With B2GP-PLYP-D3(BJ)//ωB97X-D3(BJ), we obtain for the electron-impact fragmentation of GaFBr2 gas into the cation GaFBr⁺ and the atomic anion Br⁻ (remark: not checked against measurements) a thermochemical threshold at 0 K of 8.68 eV.
With ωB97M-V//ωB97X-D3(BJ), we obtain for the gas-phase reaction e + VO2 → VO + O⁺ + 2e (remark: not checked against measurements) a thermochemical threshold at 0 K of 19.14 eV.
Calculations on the gas-phase dissociative ionization e⁻ + AlH2(OEt) → AlH2 + OEt⁺ (rearranged) + 2 e⁻ with CCSD(T)//ωB97X-D3(BJ) (remark: not checked against measurements) yield a thermochemical threshold at 0 K of 11.33 eV.
With r2SCAN-D4//ωB97X-D3(BJ), we obtain for the gas-phase dissociative electron attachment e⁻ + CF3CF2CH3 → CH3CFCF3 + F⁻ (parent molecule: 1,1,1,2,2-pentafluoropropane) (remark: not checked against measurements) a thermochemical threshold at 0 K of 1.62 eV.
With CCSD(T)//ωB97X-D3(BJ), we obtain for the gas-phase ion-pair formation e⁻ + BCl2(OEt) → BCl2⁻ + OEt⁺ (rearranged) + e⁻ (remark: not checked against measurements) a thermochemical threshold at 0 K of 10.75 eV.
With PBE0-D3(BJ)//ωB97X-D3(BJ), we obtain for the electron-impact fragmentation of CH2F2 gas into the cation CHF2⁺ and the atomic anion H⁻ (remark: not checked against measurements) a thermochemical threshold at 0 K of 12.32 eV.
Calculations on the gas-phase ion-pair formation e⁻ + FeCpEt(CO) → FeCpEt⁻ + CO⁺ + e⁻ with r2SCAN-D4//ωB97X-D3(BJ) (remark: not checked against measurements; the double hybrid and the other functionals disagree; a ground state's spin is unsure) yield a thermochemical threshold at 0 K of 14.91 eV.
With B2GP-PLYP-D3(BJ)//ωB97X-D3(BJ), we obtain for electron-impact cracking of OsO2F gas to OsOF⁺ + O + 2e⁻ (remark: not checked against measurements; a ground state's spin is unsure) a thermochemical threshold at 0 K of 15.77 eV.
Calculations on the gas-phase dissociative electron attachment e⁻ + BEt2Cl → BEt2⁻ + Cl with CCSD(T)//ωB97X-D3(BJ) (remark: not checked against measurements) yield a thermochemical threshold at 0 K of 4.98 eV.
With r2SCAN-D4//ωB97X-D3(BJ), we obtain for electron attachment to an isolated ZrCl3(OSiH3) molecule with dissociation into neutral ZrCl3 and the SiH3O⁻ anion (remark: not checked against measurements) a thermochemical threshold at 0 K of 2.45 eV.
Calculations on the gas-phase ion-pair formation e⁻ + SnMeI2 → SnMeI⁺ + I⁻ + e⁻ with ωB97M-V//ωB97X-D3(BJ) (remark: not checked against measurements) yield a thermochemical threshold at 0 K of 6.70 eV.
With ωB97M-V//ωB97X-D3(BJ), we obtain for I⁻ formation via the gas-phase ion-pair process BaI + e → I⁻ + Ba⁺ + e (remark: not checked against measurements; the neutral has a lower form) a thermochemical threshold at 0 K of 5.38 eV.